| crystal | symmetry | theory | remark | result |
|---|---|---|---|---|
| SrCaO₂ | I4₁/amd, No. 141 | r2SCAN+D3(BJ) | - | formation energy -3.14 eV atom⁻¹ |
| Fr₂AsOClF₄ | I4mm, No. 107 | r2SCAN | doubtful: two programs disagree under PBEsol | cell parameter along the c axis 9.127 Å; mean F NN distance 1.807 Å; mean Cl NN distance 2.431 Å |